Computed values

Q: What does PBE+D3(BJ) give for Au2InSb (P2_1/m, no. 11) (remark: doubtful: it includes the strain energy of another functional's geometry)?
A: The enthalpy of formation is -0.1 eV/atom.

Q: What does PBEsol give for a sheet of HfTaSe2Te2 (Pm) (1 layer) (remark: doubtful)?
A: The vacuum work function is 4.5 eV.

Q: What does PBE give for a free-standing 2D crystal of BiSbIBr5?
A: The enthalpy of formation is -0.8 eV/atom.

Q: What does LDA give for Pb2SSe (P4/nmm, no. 129)?
A: The volume is 27 Å^3/atom.

Task: estimate the PET-OMat-S (machine-learned potential) result for a (110)-oriented full-Heusler Ni2MnSn surface (6.3 Å thin film).
Answer: surface energy 1.3 J/m²

Task: estimate the PBE result for a Mo atom occupying an In lattice site in corundum-type In2O3 (1/12 substitution).
Answer: a 5.582 Å, lattice constant c 14.73 Å, average distance from the impurity site to the 6 nearest atoms 2.102 Å and relative change in mean atomic volume -0.223 %

Task: estimate the r²SCAN result for Pb5Sn2S4Se3 (C2).
Answer: computed gap between the highest occupied and lowest unoccupied levels 0.043 eV

Q: What does revPBE give for neutral antisite C on the N sublattice in Ti2CN (R-3m, no. 166) (pure-element reservoirs, 28-atom supercell) (remark: doubtful: it includes the strain energy of another functional's geometry)?
A: The E_f is 1.9 eV.

Task: estimate the r²SCAN result for the (11-20) surface of Si2CGe (P3m1) (3.4 Å film) (remark: doubtful: it includes the strain energy of another functional's geometry).
Answer: surface energy 0.4 J/m²

Q: What does PET-OMAD-S (machine-learned potential) give for TaNbV4N6 (Amm2, no. 38)?
A: The volume is 9 Å^3/atom.

Q: What does SCAN give for ZrTaO4 (I4_1md, no. 109)?
A: The near-Fermi-level density of states (DOS, window half-width ≈ 0.4 eV) is 0.431 states/eV per atom.

Task: estimate the PBE result for diamond-cubic Ge (Fd-3m, no. 227).
Answer: a 5.769 Å
Experiment gives Ge (Fd-3m) a = 5.658 Å (diamond, table headed low temperature).